Calculated properties

S$_2$Sn$_3$Te$_4$ in P3m1; HSE06+D3(BJ); density of states within about 0.2 eV of the Fermi energy 0.120 states/eV per atom
Sc-Zr-Co-Zn compound ScZrCoZn in P4mm; r2SCAN; cell parameter a 3.246 Å; cell length c 6.588 Å; theoretical density 6.232 g/cc; mean nearest-neighbor separation 2.792 Å
Mo-Co-Cu compound MoCoCu$_2$ in P4/mmm; PBEsol+DMFT; computed E$_g$ 0.00 eV
Ca2Cu2Cr2TeS5 in Pm; r2SCAN; theoretical density 4.268 g/cc; mean nearest-neighbor separation 2.469 Å; cell parameter a 7.849 Å; b-axis length 3.739 Å; cell length c 8.218 Å; β angle of the conventional unit cell 104.9 degrees
TiWNiSi3 in Amm2; PBEsol; density of states within about 0.2 eV of the Fermi energy 0.509 states/eV per atom
As$_5$BGa$_2$In$_2$ in C2; PBEsol (remark: doubtful: it relaxed to a cell whose proportions differ from the given one's by over 8%); ΔH$_f$ -0.04 eV/atom
Mg$_3$ZnO$_4$ (magnesium zinc oxide) in Pmmm, +2% isotropic strain within the (100) plane; PBEsol; volume per atom 9.7 Å³ per atom
C8H10 in Pbca, -4.5% biaxial strain in the (100) plane, other dimensions held; r2SCAN+D3(BJ); minimum optical phonon frequency ω$_{min}$ at the Γ point (imaginary modes negative) 15.83 cm^-1
CaPdRuGe$_2$ (calcium palladium ruthenium germanide) in I-4m2; MACE-MPA-0 (machine-learned potential); minimum optical phonon frequency ω$_{min}$ at the Γ point (imaginary modes negative) 107.6 cm^-1
Ir2Rh3Ag in P3m1, +0.75% uniaxial strain along [0001]; PET-MAD-S 1.6 (machine-learned potential); volume per atom 14.6 Å³ per atom
CmPt2 in Fd-3m, +0.5% uniaxial strain along [111]; r2SCAN; computed E$_g$ 0.00 eV
manganese tetraboride in Immm, +2.4% isotropic strain within the (100) plane; PBEsol; distance from B to its farthest first-shell neighbor 2.196 Å; out-of-plane strain ε$_⊥$ for the (100) orientation -1.004 %